otherwise H-terminated Si(111), reaction SiHCl3(g) → SiCl3* + H* (dissociative adsorption) at two neighbouring top atoms (bare Si and bare Si), 1.15 nm² cell by r²SCAN+rVV10 → Si–Si distance for the bond formed in the reaction, in the product 2.34 Å, formed H-Si bond length in the final state (FS) 1.49 Å